reactant complex of the gas-phase insertion Pt(MeCp)(CH3)3 + SiHCl → Pt(SiHClCH3)(MeCp)(CH3)2, singlet state
functional: PW6B95-D3(BJ)//ωB97X-D3(BJ)
remark: not checked against measurements
298 K enthalpy referenced to the isolated reactants: -37.3 kJ mol⁻¹

reaction H2* → 2 H* on Ru/Si-terminated CsCl-type RuSi(110) precovered with 14.4 Si per nm², 0.97 nm² surface supercell
functional: RPBE//rev-vdW-DF2
remark: the surface itself rearranges
ETS − E(separately adsorbed products): 1.42 eV

amorphous HfO2 surface with F at an areal density of 6.7 atoms/nm², C atom (bonded to 3 H and N; one of 6 alike) of intact adsorbed HfCp(NMe2)3, adsorbed at an areal density of 0.84/nm²
functional: PBEsol ΔSCF on r2SCAN+rVV10 geometries
remark: not checked against measurements; one small patch, and a learned potential made the glass; the surface is metastable, as it has a lower form
BE(C 1s) − BE(C 1s of C bound to 3 H and one N in gas-phase HfCp(NMe2)3): 0.29 eV

amorphous Ga-Zn mixed oxide with a molar Ga-to-Zn ratio of 1:2, Zn atom (bonded to 4 O; 3.40 Å from the defect) at interstitial H (charge -1; as H on metal; nearest metals Ga at 1.6 Å, Zn at 1.7 Å, Zn at 2.8 Å, Ga at 3.1 Å and Zn at 3.4 Å)
functional: DFT-r2SCAN
remark: such values missed their lab check; a learned potential made the glass; usually not the lowest form at this charge; includes a lasting rearrangement of the glass
C_Q (e²qQ/h) of ⁶⁷Zn: -26.5 MHz
EFG asymmetry parameter η: 0.76

hexagonal GaN, B substitutional on Ga adjacent to a Mn substitutional on Ga, charge 0, C1 symmetry, local vibrational mode: the 3rd highest of 9
functional: HSE06 at r2SCAN's lattice
remark: may lie within the host's longitudinal optical band
ω_harm: 765 cm^-1

WO3 in P21/c, interstitial K
functional: DFT-HSE06
remark: a lower state may be missing; a less sure level; the host's gap is unsure; this method missed its lab check
donor level (+/0) below Ec: 0.19 eV

SiO2 over Si3N4, Si atom (bonded to 2 O at 1.64 to 1.65 Å, 1 N at 1.70 Å and 1 Si at 2.38 Å; 1.5 Å from the defect's centre; 0.4 Å into the amorphous SiO2 from the interface) at an O vacancy (charge -1; spin moment 1 μB; 0.4 Å into the amorphous SiO2 from the interface) in a stack
functional: HSE06 ΔSCF
remark: atoms' shifts narrowly missed their lab check; one small model of the interface; the mean of any spin-split line; the carrier is trapped on other atoms nearby; the frozen core made Si's shifts 12% too large in test molecules; includes this model's interface dipole
Si 2p core-level shift with respect to the mean binding energy in the interior of a-Si3N4 without the defect: -0.79 eV

an extra Co atom in amorphous Hf2Si2O5N2, charge 0, mean over cells' lowest sites
functional: HSE06 on r2SCAN geometries
remark: not checked against measurements; a learned potential made the glass
insertion energy relative to an isolated Co atom: -1.66 eV

Ga3AlP4 in #215, B substitutional on P, ordered phase of the alloy
functional: DFT-HSE06
double acceptor level (-/2-) above Ev: 0.79 eV
double acceptor level (-/2-) below Ec: 1.49 eV

the reaction Ir(hfac)(CO)2* → Ir(hfac)(CO)* + CO* on Ir(211) precovered with 4.4 Al per nm², 1.82 nm² cell, hfac: hexafluoroacetylacetonate
functional: harmonic transition-state theory on rev-vdW-DF2
remark: this method missed its lab check on clean surfaces' barriers; may be too fast, as any rise to the separated fragments isn't counted
base-10 logarithm of the reactive sticking coefficient at 300 °C: 0.0

diamond cubic Si in Fd-3m, Zn on Si's site next to interstitial C, net spin 1 μB at charge +1 and 0 μB at charge 0
functional: HISS
remark: it has rearranged away from the named sites; the same atoms are lower as another defect; such values missed their lab check
spectral width of the emission at T = 0 K (e⁻ capture, initial q = +1): 0.14 eV
free-to-bound emission linewidth at 0 K (hole capture in charge state 0): 0.11 eV

Si3H8* → SiH3SiH2* + SiH3* on I-precovered, Si-terminated Mo3Si(110) (5.9 I/nm²), 1.35 nm² surface supercell
functional: r2SCAN+rVV10//rev-vdW-DF2
remark: not checked against measurements; it may split as it lands; an adsorbed state may be short-lived
ΔE_rxn (species adsorbed separately): 0.45 eV

sapphire (Al2O3), C substitutional on O adjacent to a La substitutional on Al, charge -1, spin 1/2, about C1 symmetry, nucleus: O with 4 Al at 1.84 to 2.04 Å, 2.68 Å from the atom with the most spin
functional: DFT-HSE06
spin-up minus spin-down p occupation in the atom's PAW sphere: 0.026 electrons

a-TiO2, reaction Ti-O + HCl → Ti-Cl + H-O of one molecule with one Ti-O bond, at the bond with the lowest-energy activated complex found
functional: rev-vdW-DF2 on r2SCAN+rVV10 geometries
remark: barely checked against measurements; a learned potential made the glass; probably about 0.2 eV too low, to judge by coupled cluster on molecules; the search is unsure in glasses with a metal; the molecule may have easier ways to react; the attacked bond doesn't fully break
barrier height from the molecule's lowest-energy configuration adjacent to the bond: 0.03 eV

amorphous Ga-Zn mixed oxide with a molar Ga-to-Zn ratio of 1:1, hydroxyl's O at interstitial H (charge +1)
functional: HSE06 ΔSCF on r2SCAN geometries
remark: a learned potential made the glass; without the cell's charged background, about 0.2 eV higher per unit of positive charge; some sites include a lasting rearrangement of the glass
mean O 1s binding energy of 32 sites minus that of all O atoms in the defect-free film: 1.50 eV
shift in O 1s core-electron binding energy (ΔCEBE) from the O average of the film without defects, minimum of 32 sites: 0.78 eV
O 1s chemical shift with respect to the average O 1s binding energy in the defect-free film, highest of 32 sites: 2.26 eV
O 1s ⟨ΔEb⟩ over the 6 sites with bonds to 2 Ga (zero at the mean O binding energy of the film without defects): 1.77 eV
O 1s core-level binding energy shift relative to the O average in the defect-free film, averaged over the 12 sites bonded to 1 Ga and 1 Zn: 1.43 eV
O 1s core-level binding energy shift relative to the O average in the defect-free film, averaged over the 9 sites bonded to 1 Ga and 2 Zn: 1.33 eV

amorphous In-Zn mixed oxide with a molar In-to-Zn ratio of 1:1, O atom (bonded to 1 In and 2 Zn; 3.56 Å from the defect) at an O vacancy (charge +2; the missing O was bonded to 1 In and 2 Zn; nearest metals Zn at 2.0 Å, In at 2.1 Å, Zn at 2.4 Å, Zn at 3.4 Å and Zn at 3.4 Å)
functional: LAK on r2SCAN geometries
remark: such values missed their lab check; a learned potential made the glass; includes a lasting rearrangement of the glass
C_Q(¹⁷O): 4.44 MHz

beta-Ga2O3 in C2/m, Hg on Ga's site, charge 0, spin 1/2, on the Ga site with 6 O at a mean 2.00 Å, about C1 symmetry, nucleus: O with 3 Ga at 1.87 to 2.10 Å and 1 Hg at 2.23 Å, 2.23 Å from the atom with the most spin
functional: DFT-HSE06
¹⁷O HFC principal value Aii (lowest in magnitude): -16.1 MHz
oxygen-17 hyperfine interaction tensor eigenvalue with the middle absolute value: -16.2 MHz
largest-magnitude principal value of the ¹⁷O hyperfine tensor: -89.3 MHz
core spin-polarisation contribution to A_iso(¹⁷O): 20.7 MHz

a-GeS2, one N2 molecule, at one cell's bottleneck, in a ring of 9 Ge and 9 S atoms, centred 2.42 Å from the nearest atom of the undisturbed glass, closest contact N to S 3.11 Å
functional: r2SCAN+rVV10
remark: not checked against measurements; a learned potential made the glass; the energy may include a settling of the glass
permeation barrier (highest point on the lowest-barrier path through the glass, relative to the free gas): 0.30 eV
ETS − E_min for diffusion (TS: highest point of the easiest path through the glass, min: lowest-energy site): 0.55 eV
zero-point contribution to the permeation barrier: 0.03 eV

amorphous HfO2/amorphous Al2O3 heterostructure, O atom (bonded to 3 Al at 1.73 to 1.94 Å; 3.7 Å from the defect's centre; 3.7 Å into the amorphous Al2O3 from the interface) at interstitial H (charge -1; 4.7 Å into the amorphous Al2O3 from the interface) in a stack
functional: PBEsol ΔSCF on HSE06 geometries
remark: atoms' shifts narrowly missed their lab check; one small model of the interface; not converged with the cell's size
O 1s core-level shift with respect to the mean binding energy in the interior of a-Al2O3 without the defect: -0.30 eV
O 1s core-level shift in the initial-state approximation, relative to the average for atoms inside the amorphous Al2O3 in the absence of the defect: -0.55 eV

H2O2 cleavage of the Sc-N bond in ScCl2(H2O)-NHSc(OH)2(H2O), a cluster model of ScN, in aqueous solution, with the O-O bond of H2O2 left intact, +3 explicit H₂O, c(etchant) = 1 mol/L, metal first coordinates the entering group, alternative to the most favorable path found
functional: ωB97M-V/C-PCM//B3LYP-D4
remark: this method missed its lab check; the metal has fewer neighbors than in many solids, so may react far more easily than its film; the metal may hold too few waters; ωB97M-V's barriers on metals are below measured ones; forms with a further bridge, which can be much lower, were left out
ΔG‡(25 °C, largest rise from reactants or any earlier minimum): 71.3 kJ mol⁻¹

rock salt Al0.67Sc0.33N with As on 4.17% of the anion sites, stress-free, one quasi-random Al32Sc16N46As2 cell
functional: HSE06 on r2SCAN+rVV10 geometries
remark: not checked against measurements
E_VBM − E_VBM(wurtzite), aligned at the anions: 1.08 eV
ΔCBM vs. wurtzite, anion alignment: -0.64 eV

Na-In co-doped wurtzite ZnO with 4.17% Na and 4.17% In on the cation sites, 0 GPa, one Zn44Na2In2O48 quasirandom supercell, spatially uniform +P to −P switching through P6_3/mmc
functional: HSE06 on r2SCAN+rVV10 geometries
remark: not checked against measurements
polarisation switching barrier: 109.3 meV per formula unit

surface step WO(C2H5)F3* + H* → WOF3* + C2H6* on the (110) face of tungsten
functional: RPBE//rev-vdW-DF2
activation energy Ea (reference: reactants adsorbed separately): 1.03 eV

the aqueous cleavage of the Si-N bond of Si(OSi(OH)3)(OH)2-NHSiH3 (a cluster model of nitride with silica on it) by HO2⁻ (keeping its O-O bond), 3 further explicit waters, etchant at 1 mol/L, associative path
functional: B3LYP-D4/C-PCM
remark: this method missed its lab check; ωB97M-V's Si-N barriers are far below those from measured etch rates
free-energy increase ΔG at 25 °C between the two states identified by ωB97M-V as setting the barrier: 61.6 kJ mol⁻¹